DFT results

Task: estimate the DFT-r2SCAN result for Au4Al3Sn (Pmm2).
Answer: EFG tensor eigenvalue V_zz for Sn -6.72 ×10²¹ V/m² and asymmetry parameter η of the Sn EFG tensor 0.86

Q: What does r²SCAN+rVV10 give for As22Ba13Si6Sn8 (I-42m)?
A: The EFG tensor eigenvalue V_zz for Sn is -15.2 ×10²¹ V/m² and the asymmetry parameter η of the Sn EFG tensor is 0.27.